{"formula": "Pd5Se8", "sg": "I-4m2", "case": "neutral Pd-on-Se antisite (3-fold site), 26-atom cell, Pd-rich", "xc": "DFT-PBEsol", "formation enthalpy [eV]": 0.37}
{"formula": "YCd2BiO6 (yttrium cadmium bismuth oxide)", "sg": "R3", "case": "point defect V_Cd⁰ (site 1 of 2), relative to the pure elements, supercell of 40 atoms", "xc": "DFT (LDA)", "remark": "doubtful: it includes the strain energy of another functional's geometry", "formation enthalpy [eV]": 5.73}
{"formula": "Y3AlO (yttrium aluminum oxide)", "sg": "Pm-3m", "case": "point defect Al_Y⁰, relative to the pure elements, supercell of 40 atoms", "xc": "DFT-PBEsol", "remark": "doubtful", "formation enthalpy [eV]": 1.79}
{"formula": "ordered Si0.5Sn0.5", "sg": "Fmmm", "case": "point defect H_i⁰, 32-site supercell, μ_Sn at the Sn-rich limit", "xc": "r2SCAN+D3(BJ)+SOC", "remark": "doubtful: it includes the strain energy of another functional's geometry", "formation enthalpy [eV]": 0.58}
{"formula": "ZrGe (zirconium germanide)", "sg": "Cmcm", "case": "point defect Ge_i⁰, 24-site supercell, μ_Zr at the Zr-rich limit", "xc": "DFT-r2SCAN", "formation enthalpy [eV]": 6.15}
{"formula": "GaAl2N3 (gallium aluminum nitride)", "sg": "I-4m2", "case": "point defect V_N⁰ (next to 4 Al), relative to the pure elements, supercell of 54 atoms", "xc": "MACE-MPA-0 (machine-learned potential)", "formation enthalpy [eV]": 5.53}
{"formula": "Y8P3S4", "sg": "C2/m", "case": "point defect V_P⁰ (site 2 of 2), relative to the pure elements, supercell of 30 atoms", "xc": "DFT-PBEsol", "formation enthalpy [eV]": 3.58}
{"formula": "SrPt3Si2", "sg": "P63/mmc", "case": "neutral Si-on-Pt antisite (12-fold site), 36-atom cell, from the pure elements", "xc": "DFT-PBEsol", "remark": "doubtful", "formation enthalpy [eV]": 1.09}
{"formula": "intermetallic CoAl4", "sg": "I4/mmm", "case": "point defect Al_Co⁰, 25-site supercell, μ_Co at the Co-rich limit", "xc": "AM05", "remark": "doubtful: it includes the strain energy of another functional's geometry", "formation enthalpy [eV]": 1.80}
{"formula": "CdHgZnS3 (cadmium mercury zinc sulfide)", "sg": "Pmm2", "case": "point defect Zn_S⁰ (next to 1 Cd, 2 Hg and 1 Zn), relative to the pure elements, supercell of 24 atoms", "xc": "DFT-HSE06", "remark": "doubtful: it includes the strain energy of another functional's geometry", "formation enthalpy [eV]": 3.74}
{"formula": "NbWSiC3", "sg": "P3m1", "case": "neutral Nb-on-Si antisite, 24-atom cell, from the pure elements", "xc": "DFT-r2SCAN", "formation enthalpy [eV]": 0.05}
{"formula": "LiInP2O7", "sg": "P2_1", "case": "point defect V_O⁰ (site 2 of 7), relative to the pure elements, supercell of 44 atoms", "xc": "MACE-MPA-0 (machine-learned potential)", "formation enthalpy [eV]": 4.46}